[r2SCAN meta-GGA] Ag2CuSiS2Se2 [C2]: near-Fermi-level density of states (DOS, window half-width ≈ 0.2 eV) = 0.675 states/eV per atom
[HSE06 hybrid DFT] La2ZrO2 [I4/mmm]: near-Fermi-level density of states (DOS, window half-width ≈ 0.2 eV) = 0.843 states/eV per atom
[HSE06 hybrid DFT] Zr5Ga2C3 [R-3m]: near-Fermi-level density of states (DOS, window half-width ≈ 0.2 eV) = 0.229 states/eV per atom
[DFT (PBEsol)] In2CO [R-3m], biaxially strained by +1.6% in the (0001) plane: near-Fermi-level density of states (DOS, window half-width ≈ 0.2 eV) = 0.125 states/eV per atom, elastic strain energy = 5.564 meV atom⁻¹, mean in-plane stress σ∥ (positive = tensile) = 3.894 GPa
[DFT-LDA] Ba2RuCdN [P4/mmm]: near-Fermi-level density of states (DOS, window half-width ≈ 0.2 eV) = 0.550 states/eV per atom
[HSE03] Nb4W5 [I4/mmm], +3.6% [110] uniaxial strain, lateral dimensions fixed: near-Fermi-level density of states (DOS, window half-width ≈ 0.2 eV) = 0.558 states/eV per atom
[r2SCAN+rVV10] MoSeTe [P3m1], using the MnSeTe cell parameters: near-Fermi-level density of states (DOS, window half-width ≈ 0.2 eV) = 0.492 states/eV per atom, Fermi velocity averaged over the Fermi surface = 1.821 10⁵ m/s, isotropic shear modulus μ (Hill approximation) = 33.01 GPa, aggregate Young's modulus Y (VRH) = 80.91 GPa, elastic stiffness coefficient c11 = 98.66 GPa, elastic stiffness coefficient c12 = 23.42 GPa
[BEEF-vdW] rhombohedral Bi [R-3m], +1.5% [1-100]/[11-20] shear strain (remark: doubtful: the k-mesh, or the interpolation on it, may be too coarse): near-Fermi-level density of states (DOS, window half-width ≈ 0.2 eV) = 0.112 states/eV per atom
[DFT (PBEsol)] Rb3RhO4 [I4/mmm], on the lattice of Cs3RhO4: near-Fermi-level density of states (DOS, window half-width ≈ 0.2 eV) = 0.615 states/eV per atom, spin polarization around the Fermi energy = 98.61 %, largest local spin magnetic moment μ_spin = 0.724 Bohr magnetons
[r2SCAN meta-GGA] LaPt2P [Cmmm]: near-Fermi-level density of states (DOS, window half-width ≈ 0.2 eV) = 0.518 states/eV per atom
[r2SCAN meta-GGA] VCo2Si [Fm-3m]: near-Fermi-level density of states (DOS, window half-width ≈ 0.2 eV) = 0.636 states/eV per atom, Fermi velocity averaged over the Fermi surface = 2.353 10⁵ m/s, spin polarization around the Fermi energy = 99.69 %, isotropic shear modulus μ (Hill approximation) = 110.3 GPa, aggregate Young's modulus Y (VRH) = 287.1 GPa, elastic stiffness coefficient c11 = 327.8 GPa
[DFT (PBEsol)] Hf2InP [P63/mmc], biaxially strained by -0.75% in the (0001) plane: near-Fermi-level density of states (DOS, window half-width ≈ 0.2 eV) = 0.283 states/eV per atom, elastic strain energy = 1.236 meV atom⁻¹, mean in-plane stress σ∥ (positive = tensile) = -1.250 GPa
[SCAN] CdGa2 [I4/mmm], using the InGa2 cell parameters: near-Fermi-level density of states (DOS, window half-width ≈ 0.2 eV) = 0.394 states/eV per atom, Fermi velocity averaged over the Fermi surface = 12.00 10⁵ m/s
[WC] FeGeAl [I4mm]: near-Fermi-level density of states (DOS, window half-width ≈ 0.2 eV) = 0.274 states/eV per atom, Fermi velocity averaged over the Fermi surface = 4.236 10⁵ m/s, spin polarization around the Fermi energy = 56.70 %, largest local spin magnetic moment μ_spin = 1.110 Bohr magnetons
[WC] FeIr4In3 [P4/mmm], using the FeIr4Al3 cell parameters: near-Fermi-level density of states (DOS, window half-width ≈ 0.2 eV) = 0.756 states/eV per atom, spin polarization around the Fermi energy = -70.40 %, largest local spin magnetic moment μ_spin = 2.940 Bohr magnetons
[DFT (PBEsol)] Mg2La2Sb2O [I4/mmm]: near-Fermi-level density of states (DOS, window half-width ≈ 0.2 eV) = 0.571 states/eV per atom, isotropic shear modulus μ (Hill approximation) = 41.89 GPa, aggregate Young's modulus Y (VRH) = 105.2 GPa, elastic stiffness coefficient c11 = 112.2 GPa, elastic stiffness coefficient c12 = 62.51 GPa, elastic stiffness coefficient c13 = 36.71 GPa
[HSE06 hybrid DFT] Zr4PtCu [I422], -1% biaxial strain in the (100) plane: near-Fermi-level density of states (DOS, window half-width ≈ 0.2 eV) = 0.690 states/eV per atom
[PBEsol+SOC] Nb3TiB2Sn2 [P3m1]: near-Fermi-level density of states (DOS, window half-width ≈ 0.2 eV) = 0.496 states/eV per atom
[r2SCAN meta-GGA] CuAl2-type Mo2B, +1% [001] uniaxial strain, lateral dimensions fixed: near-Fermi-level density of states (DOS, window half-width ≈ 0.2 eV) = 0.642 states/eV per atom, elastic strain energy = 1.819 meV atom⁻¹, axial stress under uniaxial loading (tensile positive) = 4.723 GPa
[DFT (PBEsol)] Hf2SC MAX phase [P63/mmc]: near-Fermi-level density of states (DOS, window half-width ≈ 0.2 eV) = 0.159 states/eV per atom
[DFT-LDA] Ge2S2SeTe [Pm]: near-Fermi-level density of states (DOS, window half-width ≈ 0.2 eV) = 0.282 states/eV per atom
[MS2] Ni3In [Pm-3m], +4.5% [001]/[110] shear strain: near-Fermi-level density of states (DOS, window half-width ≈ 0.2 eV) = 0.553 states/eV per atom, Fermi velocity averaged over the Fermi surface = 3.247 10⁵ m/s, spin polarization around the Fermi energy = -46.63 %, largest local spin magnetic moment μ_spin = 0.414 Bohr magnetons
[BLYP] BaFeRhO6 [P312], at a pressure of 3 GPa (remark: doubtful): near-Fermi-level density of states (DOS, window half-width ≈ 0.2 eV) = 0.258 states/eV per atom, spin polarization around the Fermi energy = 48.35 %, largest local spin magnetic moment μ_spin = 1.921 Bohr magnetons
[OFR2] Fe3Si2 [R-3m], -2.25% biaxial strain in the (0001) plane, other dimensions held: near-Fermi-level density of states (DOS, window half-width ≈ 0.2 eV) = 0.552 states/eV per atom, spin polarization around the Fermi energy = -62.74 %, largest local spin magnetic moment μ_spin = 1.666 Bohr magnetons, elastic strain energy = 23.57 meV atom⁻¹, mean in-plane stress σ∥ (positive = tensile) = -13.93 GPa